1. LuNiAlSi2 in I-4m2: r2SCAN meta-GGA crystal density 6.87 g/cm³, energy relative to competing phases 78 meV/atom, cohesive energy per atom 4.98 eV atom⁻¹, DOS at the Fermi level 0.32 per eV per atom
2. Cs2AgBaCl6 (cesium silver barium chloride) in Fm-3m: r2SCAN meta-GGA net magnetization 0.10 Bohr magnetons per atom
3. Ag2F5 in P4/m: r2SCAN meta-GGA formation enthalpy -1.19 eV atom⁻¹
4. cadmium metaborate in C2/c: r²SCAN+rVV10 modulus of rigidity 33 GPa, elastic modulus (E) 90 GPa
5. HfP2O6F2 in P-3m1: r²SCAN+D4 net magnetization 0.00 Bohr magnetons per atom
6. CdZn2MnS4 (cadmium zinc manganese sulfide) in P3m1: r2SCAN meta-GGA volume 21.5 Å3/atom
7. barium hexafluorosilicate in R-3: GW (G0W0 from r²SCAN) calculated E_gap 12.89 eV
8. Nd2CoMnO6 in P21/m: r²SCAN+U (remark: 4f levels left out) calculated E_gap 0.00 eV
9. Mg2CoH5 in P4/nmm: G0W0 with the Bethe-Salpeter equation (from r²SCAN) (remark: estimated for the indirect exciton, with the direct one at 2.13 eV) calculated optical band gap (G0W0-BSE) 0.85 eV [measured: band gap = 2.0 eV (empty Mg p-states to valence band edge, X-ray absorption and emission)]
10. bowieite (rhodium(III) sulfide): r²SCAN+rVV10 net magnetization 0.00 Bohr magnetons per atom
11. BeCN2 in Pc: r²SCAN+rVV10 formation enthalpy -0.63 eV atom⁻¹
12. LaMn2TaO6 (lanthanum manganese tantalum oxide) in P42/n: r2SCAN meta-GGA formation enthalpy -2.86 eV atom⁻¹